DFT results

compound; case; method; remark; C_Q (e²qQ/h) of ¹⁷O [MHz]; asymmetry parameter of the nuclear quadrupole interaction
InGaZnO4 in a low-density amorphous state at 5.24 g/cm³; "O atom (bonded to 3 In; 3.79 Å from the defect) at an O vacancy (charge 0; the missing O was bonded to 1 In and 2 Zn; nearest metals In at 1.7 Å, Zn at 1.7 Å, Zn at 2.9 Å, Ga at 3.1 Å and Ga at 3.3 Å)"; r2SCAN meta-GGA; "such values missed their lab check; a learned potential made the glass"; 4.81; 0.49